Computed values

4H-silicon carbide (space group No. 186), point defect N_i, 4H polytype, charge +2, spin 1/2, about Cs symmetry, nucleus: C with 1 N at 1.27 Å and 2 Si at 1.90 Å, 1.27 Å from the atom with the most spin by HSE06 => isotropic ¹³C hyperfine coupling a -26.2 MHz, axial ¹³C hyperfine coupling b (A∥ = a + 2b) 21.1 MHz, net spin on the atom (in its Voronoi cell) 0.155 electrons, net s spin on the atom (in its PAW sphere) -0.001 electrons, net p spin on the atom (in its PAW sphere) 0.085 electrons